| compound | space group | theory | result |
|---|---|---|---|
| tetragonal La2Pt3AgZn4 | No. 115 | r²SCAN | interband ε2 (3 eV) 10; interband ε2 (5 eV) 5.3 |
| orthorhombic Ti3CuC | No. 63 | r²SCAN | interband ε2 (0.5 eV) 59; interband ε2 (0.75 eV) 43; interband ε2 (1 eV) 40; interband ε2 (1.25 eV) 35; interband ε2 (1.5 eV) 26; interband ε2 (2 eV) 13 |
| orthorhombic Co2AuZn3 | No. 65 | r²SCAN | interband ε2 (3 eV) 14; interband ε2 (5 eV) 8.1 |
| orthorhombic Mg8AgAl2 | No. 71 | r²SCAN | interband ε2 (3 eV) 6.6; interband ε2 (5 eV) 1.1 |